Simulation summary

c-boron nitride, substitutional Co impurity at the B site, charge +1, spin 1/2, about Cs symmetry, nucleus: N with 4 B at 1.54 to 1.57 Å, 3.96 Å from the atom with the most spin by r2SCAN on HSE06 geometries (remark: in a test radical the isotropic part was over 25% off the all-electron value) → isotropic part of the nitrogen-14 hyperfine tensor 5.47 MHz, ¹⁴N anisotropic hyperfine constant b (A∥ = a + 2b) 1.21 MHz
wurtzite AlN (space group P63mc), Ge on Al's site next to Si on Al's site, charge -1, spin 1/2, about Cs symmetry, nucleus: N with 4 Al at 1.87 to 1.91 Å, 3.39 Å from the atom with the most spin, mean of 2 alike by DD-PBE0 on HSE06 geometries (remark: this charge is never the stable one) → isotropic part of the nitrogen-14 hyperfine tensor 10.1 MHz, ¹⁴N anisotropic hyperfine constant b (A∥ = a + 2b) 1.05 MHz, ¹⁴N quadrupole coupling constant e²qQ/h -0.14 MHz, local spin population from Voronoi analysis 0.033 electrons
wurtzite gallium nitride (space group P6₃mc), substitutional Cd impurity at the Ga site paired with a substitutional F impurity at the N site, charge 0, spin 1/2, about C1 symmetry, nucleus: N with 4 Ga at 1.93 to 1.95 Å, 1.94 Å from the atom with the most spin, the higher in isotropic coupling's size of 2 such by DD-PBE0 on HSE06 geometries (remark: this charge is never the stable one) → isotropic part of the nitrogen-14 hyperfine tensor 34.1 MHz, ¹⁴N anisotropic hyperfine constant b (A∥ = a + 2b) 3.37 MHz, ¹⁴N quadrupole coupling constant e²qQ/h -0.19 MHz, local spin population from Voronoi analysis 0.076 electrons